Simulation summary

| Formula | System | Theory | Remark | Result |
|---|---|---|---|---|
| gas-phase reaction MoOF4 + Si(OH)(NH2)3 → MoO(OSi(NH2)3)F3 + HF | second reactant: a molecular model of a silanol on nitride; surface modeled: silicon nitride | transition-state theory with Eckart tunneling on ωB97M-V//ωB97X-D3(BJ) | not checked against measurements | log10 of the reaction probability per collision (100 °C, high-pressure limit) -5.8; log10 of the reaction probability per collision (200 °C, high-pressure limit) -5.9; log10 of the reaction probability per collision (300 °C, high-pressure limit) -6.0; log10 of the reaction probability per collision (400 °C, high-pressure limit) -6.0 |
| polar orthorhombic (Pca21) HfO2 with Pr on 12.5% of the cation sites and compensating vacancies on 3.12% of the O sites | stress-free, one quasi-random Hf28Pr4O62 cell, single domain, axis 1 the long one and 3 along the polarization as counted from fluorite | DFT (LDA) | not checked against measurements; the polar phase is strongly distorted | elastic constant C44 78 GPa; elastic constant C55 71 GPa; elastic constant C66 90 GPa |